WS$_2$, 2D sheet, +2.4% in-plane biaxial strain
functional: PET-OMat-S (machine-learned potential)
strain energy E$_s$: 17.03 meV/atom
mean normal membrane stress (tension positive): 3.733 N/m

B$_8$N$_7$P [Fmm2]
functional: PET-MAD-S 1.6 (machine-learned potential)
remark: doubtful: it includes the strain energy of another functional's geometry
ΔE$_f$: -0.96 eV atom⁻¹